According to DFT (r2SCAN), AgMo3 (P4/mmm) has a density of states within about 0.2 eV of the Fermi energy of 0.887 states/eV per atom.